amorphous SiO2 with 4.1 OH per nm², reaction Ru(PhEt)(Et-chd) → Ru(PhEt)* + Et-chd (Ru(PhEt)(Et-chd) = (1-ethyl-1,4-cyclohexadiene)(ethylbenzene)ruthenium) at a full inhibitor layer of bis(dimethylamino)dimethylsilane (bound by SiMe2(NMe2)2 + H* → SiC4H12N* + C2H7N; 2.1 per nm²), less one molecule per cell,, 1.45 nm² cell by optB88-vdW//r2SCAN+rVV10 (remark: not checked against measurements; from a constrained structure, not a true saddle; one patch of a glass that a learned potential made; the constraint may raise the top; the products lie above the transition state; the reference layer relaxed to a lower form; the slab has a lower form) → transition-state energy relative to the separated reactants 1.73 eV, transition-state energy difference between the inhibited and uninhibited surfaces (inhibited − uninhibited, each at its best site) 1.75 eV